Q: What does DFT-r2SCAN give for ordered Ga0.5Al0.5Sb (P3m1) (biaxially strained by -1% in the (10-10) plane)?
A: The computed band gap is 0.73 eV.

Task: estimate the DFT-HSE06 result for ordered PdTe0.5Se0.5S (Pc) (uniaxial strain ∥ [001]: +3.6%).
Answer: computed band gap 1.39 eV